- LiGeBO4 (I-4), electrons: HSE06 with spin–orbit coupling Seebeck coefficient at 300 K (doping 1e+18 per cm³) -422 μV/K, Seebeck coefficient at 300 K (doping 1e+19 per cm³) -230 μV/K, Seebeck coefficient at 300 K (doping 1e+20 per cm³) -78 μV/K